Computed values

When ordered Si0.25Ge0.75O2 [Immm, #71] (-2% (001) biaxial strain) is calculated with rigid-ion Morse (force field), the E(ε) − E(0) is 16.05 meV atom⁻¹ and the direction-averaged in-plane stress σ_ip (positive for tension) is -14.59 GPa.